{"compound": "amorphous In-Ga oxide (In:Ga = 1:2)", "system": "In atom (bonded to 7 O at 2.05 to 2.56 Å), defect-free, quenched sample 1", "method": "r2SCAN meta-GGA", "remark": "such values missed their lab check, which had only other elements; a learned potential made the glass; the sign means little, as η is near 1", "¹¹⁵In quadrupolar coupling constant C_Q [MHz]": -156, "EFG asymmetry parameter η": 0.92}
{"compound": "baddeleyite-type hafnia", "system": "Os_Hf center, net spin moment: 0 μB for charge -2, 1 μB for charge -3", "method": "r2SCAN meta-GGA", "remark": "a lower electronic state was found; one charge is never the lowest (negative U); from an extrapolated curve; such values missed their lab check", "ΔE_rel at q = -3, initial geometry q = -2 [eV]": 2.61}
{"compound": "TiCl3 adsorbed on the (131) surface of C54-phase TiSi2 with mixed Si/Ti termination (lattice parameters a < b < c)", "method": "rev-vdW-DF2", "remark": "this method missed its lab check on binding energies", "Gibbs adsorption energy within the harmonic approximation at 200 °C and 10 Pa [eV]": -3.01, "Gibbs adsorption energy within the harmonic approximation at 300 °C and 10 Pa [eV]": -2.73, "Gibbs adsorption energy within the harmonic approximation at 400 °C and 10 Pa [eV]": -2.46}
{"compound": "an extra C atom in amorphous WSi2", "system": "mean over cells, no tunneling", "method": "PBEsol + harmonic transition-state theory on rescaled r²SCAN geometries and vibrations", "remark": "not checked against measurements; a cell of the glass isn't fully settled; for H in metallic glasses such barriers are mostly above the measured ones; a learned potential made the glass; may be off by several orders of magnitude", "log₁₀ D (D in m²/s) at 25 °C": -41.4, "log₁₀ D (D in m²/s) at 100 °C": -34.4, "log₁₀ D (D in m²/s) at 400 °C": -21.9}
{"compound": "Si (Fd-3m) with Tl on 3.12% of the Si sites (1.5×10²¹ cm⁻³)", "system": "periodic array of neutral dopants, at the undoped r2SCAN lattice, no spin-orbit coupling", "method": "r2SCAN meta-GGA", "remark": "not checked against measurements", "E_VBM − E_F (pristine host, rigid bands, equal hole concentration) [eV]": 0.396, "rigid-band DOS at E_F of the host at the same p-type carrier concentration [per eV per cm³]": 6.3e+21}
{"compound": "reaction Mo(N(CH3)2)4* + O* → Mo(CH3NCH2)(N(CH3)2)3* + OH* on Mo(110)", "method": "RPBE//rev-vdW-DF2", "reaction barrier referenced to the separately adsorbed reactants [eV]": 1.34}
{"compound": "organosilica glass (SiCOH) with Si:CH3 = 3:2 (model composition Si27C18O45H54)", "system": "one Ne atom, TS, bottleneck of a single cell, ring of 13 Si + 13 O, center 1.42 Å from nearest unperturbed host atom, min. contact Ne–H 2.31 Å", "method": "r²SCAN+rVV10", "remark": "the glass is a bond-switching model", "harmonic vibrational frequency of the guest's highest mode with the glass atoms frozen [cm^-1]": 160, "rigid-host harmonic frequency ω of guest mode 2 (in descending order of frequency) [cm^-1]": 80}
{"compound": "one palladium atom on free-standing monolayer 1H-MoS2 with a vacancy of one molybdenum and three of its sulfur neighbours (cut from the upper face)", "method": "rev-vdW-DF2 on r²SCAN+rVV10 geometries", "remark": "the same calculation in r2SCAN+rVV10 missed its lab check", "E_b at the lowest-energy site, relative to the free atom (positive = bound) [eV]": 4.63, "transition-state energy relative to the isolated atom, for passage through the sheet [eV]": -3.98, "energy at the most stable site relative to an adatom on the pristine sheet [eV]": -2.28, "relative energy of the pass-through transition state (zero: adatom on pristine sheet) [eV]": -1.63}
{"compound": "Al2NNb3", "space_group": "P4_132", "system": "r2SCAN lattice parameters and atomic positions", "method": "r2SCAN meta-GGA", "⟨v_F⟩ [×10⁵ m/s]": 2.66}
{"compound": "amorphous In-Ga-Zn-O (In:Ga:Zn = 1:1:2)", "system": "Ga atom (bonded to 5 O; 3.99 Å from the defect) at interstitial H (charge -1; as a hydroxyl; nearest metals Zn at 2.3 Å, Zn at 2.5 Å, Zn at 2.6 Å, In at 2.9 Å and Zn at 2.9 Å)", "method": "r2SCAN meta-GGA", "remark": "not checked against measurements; a learned potential made the glass; it may ionize in a larger cell; metals trap two of the electrons, and in HSE06 such forms are almost never as stable as charge +1; includes a lasting rearrangement of the glass; without the cell's charged background, about 0.2 eV higher per unit of positive charge; with the core hole its sign may differ", "Ga 1s XPS binding energy shift (initial-state approximation) referenced to the mean of all Ga sites in the defect-free film [eV]": 0.32, "defect-induced initial-state shift in the Ga 1s binding energy of the same atom [eV]": 0.17}
{"compound": "amorphous In-Ga-Zn-O (In:Ga:Zn = 3:1:2)", "system": "O atom (bonded to 2 In and 2 Zn; to 3 In and 1 Zn without the defect; 2.55 Å from the defect) at interstitial H (charge -1; as H on metal; nearest metals In at 1.8 Å, In at 2.1 Å, Zn at 2.6 Å, Ga at 3.1 Å and In at 3.2 Å)", "method": "r2SCAN meta-GGA", "remark": "not checked against measurements; a learned potential made the glass; usually not the lowest form at this charge; without the cell's charged background, about 0.2 eV higher per unit of positive charge; with the core hole its sign may differ", "O 1s XPS binding energy shift (initial-state approximation) referenced to the mean of all O sites in the defect-free film [eV]": -0.07, "defect-induced initial-state shift in the O 1s binding energy of the same atom [eV]": 0.03}
{"compound": "B6Os8Y3", "space_group": "Fmmm", "system": "r²SCAN geometry, a < b < c setting", "method": "PBEsol + Boltzmann transport with a constant mean free path", "remark": "the same calculation in r2SCAN missed its lab check", "ordinary Hall effect (OHE) coefficient in a weak a-axis magnetic field at 295 K (negative for electrons) [×10⁻¹⁰ m³/C]": 3.62, "ordinary R_H (B ∥ b, B → 0, 295 K) [×10⁻¹⁰ m³/C]": 5.25, "ordinary Hall resistivity per unit field ρ_H/B at 295 K for weak B along c (negative for electron-like conduction) [×10⁻¹⁰ m³/C]": -1.38, "ordinary Hall coefficient R_0 in the weak-field limit at 295 K, averaged over directions (negative for electron-like carriers) [×10⁻¹⁰ m³/C]": 2.50}
{"compound": "monolayer PtS2 on a polar monolayer of CuInP2S6", "system": "√3×√3 on 1×1 cells, rotated by 30°, the polar layer strained to fit, the polar layer's dipole away from PtS2, which lies on its side without the Cu", "method": "optB86b-vdW", "remark": "not checked against measurements", "VBM relative to the vacuum level above [eV]": -6.393, "conduction band minimum relative to the top vacuum level [eV]": -5.015}
{"compound": "reaction Ru(acac)2(CO)2* → Ru(CH3C(O)CHC(CH2)O)(acac)(CO)2* + H* on Ru(0001)", "system": "acac: acetylacetonate", "method": "rev-vdW-DF2", "remark": "this method missed its lab check", "forward barrier E_a,fwd, referenced to the adsorbed reactant [eV]": 0.04, "transition-state energy relative to the gas-phase reactant [eV]": -2.84}
{"compound": "substitutional N at the O site in a-InGaZnO with In:Ga:Zn = 2:1:1", "system": "former O site (originally 2 × Ga at 1.86/1.88 Å, 1 × Zn at 2.10 Å, 1 × In at 2.14 Å)", "method": "DD-PBE0", "remark": "a learned potential made the glass; not checked against measurements, and a related check on crystals missed; one site in one model", "(+/-) charge transition level below the CBM [eV]": 1.33, "(+/-) charge transition level above the VBM [eV]": 1.77}
{"compound": "pristine tungsten (110) substrate", "system": "O atom (in CO; bonded to C, and to W of the surface) of the adsorbed product of the step Ru(dmbd)(CO)3 → Ru(dmbd)(CO)2* + CO* (dmbd = 2,3-dimethylbutadiene), adsorbate coverage of 0.88 per nm²", "method": "RPBE ΔSCF on r²SCAN+rVV10 geometries", "remark": "not checked against measurements; the product may have lower forms", "O 1s CLS after adding the surface's pre-adsorption work function (ref. O bonded to C in Ru(dmbd)(CO)3 gas) [eV]": -3.21}
{"compound": "wurtzite aluminum nitride", "system": "Pt_Al center, charge state -3, off-center Pt, free-carrier scattering neglected, defect concentration 1×10²⁰ cm⁻³, directionally averaged", "method": "HSE06 (partly with r²SCAN force constants) + T-matrix and Boltzmann transport", "remark": "the same calculation in r2SCAN missed its lab check on dopants that give free carriers; the defect's scattering is probably a little low", "κ_lat at room temperature with the defect modeled as a pure force-constant perturbation [W m-1 K-1]": 128}
{"compound": "aqueous conversion of [In(H3SiO4)2(H2O)4]⁺ (octahedral, singlet, ligand bound by 2 O, protonated at O ×6) to [In(H3SiO4)2(H2O)5]⁺ (pentagonal bipyramidal, singlet, ligand bound by 2 O, protonated at O ×6)", "system": "balanced by liquid water; ligand, in any protonation state: silicate", "method": "r²SCAN-D4/SMD//B3LYP-D4 with no outer waters", "remark": "not checked against measurements", "standard-state Gibbs free energy change (25 °C) [kJ/mol]": 19.5}
{"compound": "amorphous TiO2 with 4.1 OH per nm²", "system": "reaction O-H* + Ru(tmm)(CO)3 → O-Ru(CO)3(tmm·H)* (Ru(tmm)(CO)3 = tricarbonyl(trimethylenemethane)ruthenium) at a full inhibitor layer of (dimethylamino)trimethylsilane (bound by SiMe3(NMe2) + H* → SiC3H9* + C2H7N; 3.4 per nm²), less one molecule per cell,, 1.46 nm² cell, gas at 10 Pa", "method": "transition-state theory on ωB97M-V//r²SCAN+rVV10", "remark": "not checked against measurements; one patch of a glass that a learned potential made; with estimated vibrations", "Arrhenius activation energy for reaction from the adsorbed state (250 °C) [eV]": 0.83, "log10 of the forward rate constant from the adsorbed state (s⁻¹) at 250 °C": 3.3, "log10 k_r (reverse reaction, k_r in s⁻¹) at 250 °C": 1.0, "log10 of the forward rate per site in s⁻¹ at 250 °C, ignoring the reverse reaction": -4.8}
{"compound": "low quartz (silicon dioxide)", "system": "V_O-H_i, charge -1, C1 symmetry, local vibrational mode: the 2nd highest of 2, in a phonon gap", "method": "HSE06 at r²SCAN's lattice", "remark": "its lab check passed, but had no case like this", "harmonic vibrational frequency [cm^-1]": 994}
{"compound": "reaction TiI* + H* → Ti* + HI* on Si-terminated TiSi(210) (axes b < c < a)", "method": "rev-vdW-DF2", "remark": "this method missed its lab check; probably too high; no saddle, and the path may rise further", "top of the proposed energy profile, referenced to the individually adsorbed reactants [eV]": 2.36}
{"compound": "amorphous InGaZnO4 with 6.9 OH/nm²", "system": "reaction [C6H6N]* + HfCl4 → Cl* + [C6H6N]HfCl3 at a full inhibitor layer of aniline (bound by aniline + OH* → C6H6N* + H2O; 4.3 per nm²), less one molecule per cell,, surface cell area 1.16 nm², p = 10 Pa", "method": "transition-state theory on r²SCAN+rVV10", "remark": "not checked against measurements; from a constrained structure, not a true saddle; one patch of a glass that a learned potential made; the slab has a lower form; with estimated vibrations", "Arrhenius activation energy for reaction from the adsorbed state (250 °C) [eV]": 0.85, "lg(A/s⁻¹) for the forward reaction of the adsorbed reactant, T = 250 °C": 13.1, "log10 of the forward rate constant from the adsorbed state (s⁻¹) at 250 °C": 4.9, "log10 k_r (reverse reaction, k_r in s⁻¹) at 250 °C": 11.3, "log10 γ (γ = reaction probability per collision) at 250 °C": -3.5}
{"compound": "two-atom system of uncharged Sr and Te in free space", "system": "lowest-energy electronic solution found, head-on encounter, energy as E_CM", "method": "scalar-relativistic PBE0", "remark": "not checked against measurements", "distance of closest approach at 1 eV [Å]": 2.168, "distance of closest approach at 3 eV [Å]": 2.070, "distance of closest approach at 10 eV [Å]": 1.862, "distance of closest approach at 30 eV [Å]": 1.578, "distance of closest approach at 100 eV [Å]": 1.245, "distance of closest approach at 300 eV [Å]": 0.955}
{"compound": "CH3CH2CH3 adsorbed on Si-terminated ZrSi2(021) (axes c < a < b)", "method": "rev-vdW-DF2", "change in zero-point vibrational energy (ZPVE) upon adsorption [eV]": 0, "net adsorbate charge (Bader partitioning of the electron density) [e]": -0.04, "adsorption-induced work function shift Δφ for a surface area of 0.92 nm² per adsorbate [eV]": -0.25, "highest-frequency harmonic mode of the adsorbate [cm^-1]": 2996}